Calculated properties

clean W(110), Mo(CO)6 adsorbed on a full inhibitor layer of acetylacetone (enol) (bound by Hacac → C5H7O2* + ½ H2; 2.7 per nm²), 1.48 nm² cell | rev-vdW-DF2//r2SCAN+rVV10 (remark: not checked against measurements) | E<sub>ads</sub> of the molecule (negative = bound): -0.32 eV
gaseous SnCl(OH)3⁻, doublet, anion of: chlorotrihydroxotin | ωB97X-D3(BJ) | min. Hirshfeld spin pop. per OH ligand: 0.05 | maximum Hirshfeld spin population on a single hydroxo ligand: 0.15